Sb replacing Si at the NiSi2(111)/α-quartz SiO2(0001) coincidence interface (Si-terminated NiSi2, O-terminated SiO2) (solute at its lowest-energy site, one per 0.88 nm², with SiO2 strained 2.4% and 2.4% to fit a 7:4 surface-cell match at 19.1° rotation) was studied in r2SCAN (remark: an idealized interface, with no sites tried inside the SiO2; the partner has distorted), where its nearest Ni neighbour distance from the Sb solute equals 2.55 angstrom, its nearest Si neighbour distance from the Sb solute equals 2.94 angstrom, its nearest O neighbour distance from the Sb solute equals 3.28 angstrom, its q_Bader of the Sb solute equals 0.29 e and its V_Voronoi of the Sb solute equals 24.5 Å3.